Nb2Mo3W3 in R-3m (2 + 2 superlattice) was studied in LDA, where its atomic volume equals 15.7 Å³/atom. Within LDA, trigonal GaN3Sc2 in P-3m1 is found to have an atomic volume of 10.3 Å³/atom. Within rev-vdW-DF2, a two-dimensional (2D) nanosheet of WTe2 (tungsten telluride) (bilayer, 180° twist, Te on top of W) is found to have an electron affinity (EA) of 3.85 eV. A two-dimensional (2D) nanosheet of SeTeZr was studied in r²SCAN, where its electronic density of states near the Fermi level (within about 0.2 eV) equals 0.182 states/eV per atom. Within HSE, a sheet of GeBi2SeTe3 (two layers, parallel, Te over Bi) (remark: doubtful: the step to a band edge, which was taken from another method's bands, may not hold here) is found to have an electron work function of 4.36 eV. Within GGA-PBE, trigonal HgSSeZn in P3m1 (3/3 superlattice) is found to have a calculated density of 6.210 g/cm³, an avg. NN distance rNN of 2.484 angstrom, an a of 4.124 angstrom, a lattice parameter c of 20.53 angstrom, an average distance between Se and its 4 nearest neighbours of 2.591 angstrom and an average distance between S and its 4 nearest neighbours of 2.501 angstrom. Within GGA-PBEsol, tetragonal AlCdCuMn in P4mm is found to have an electronic density of states near the Fermi level (within about 0.4 eV) of 0.444 states/eV per atom, a spin polarization near EF of -15.02 % and a maximum spin magnetic moment on a single atom of 2.662 μB. cubic cesium lead trichloride was studied in HSE06@PBE (remark: doubtful: the k-mesh, or the interpolation on it, may be too coarse), where its computed energy gap equals 2.46 eV. AlInMnNi in P4mm (3 + 3 superlattice) was studied in GGA-PBE, where its calculated density equals 7.264 g/cm³, its avg. NN distance rNN equals 2.631 angstrom, its a equals 2.930 angstrom, its lattice parameter c equals 20.40 angstrom, its average distance between Al and its 13 nearest neighbours equals 2.704 angstrom and its average distance between In and its 13 nearest neighbours equals 2.897 angstrom. Within GGA-PBEsol, monoclinic AlAs4GaIn2 in Cm is found to have an average distance between As and its 4 nearest neighbours of 2.547 angstrom. rhombohedral CoGe4Ni in R-3m was studied in LDA, where its electronic density of states near the Fermi level (within about 0.4 eV) equals 0.342 states/eV per atom. Within TPSS, trigonal AlAu2O4Pb in P-3m1 (1/1 superlattice) (remark: doubtful: it includes the strain energy of another functional's geometry) is found to have a formation energy from the elements of -1.05 eV per atom. A two-dimensional (2D) nanosheet of PtSeTe (two monolayers in the same orientation, tellurium above tellurium) was studied in LDA (VWN), where its electronic density of states near the Fermi level (within about 0.2 eV) equals 0.230 states/eV per atom. Within PET-OMat-S (machine-learned potential), Cs2SnPbCl6 in P4/mmm (2 + 2 superlattice) is found to have an atomic volume of 36.8 Å³/atom. trigonal As4BaCd4Sr in P-3m1 (2/2 superlattice) was studied in MACE-MPA-0 (machine-learned potential), where its atomic volume equals 27.4 Å³/atom. half-Heusler NiSbZn was studied in LDA, where its electronic density of states near the Fermi level (within about 0.4 eV) equals 0.374 states/eV per atom.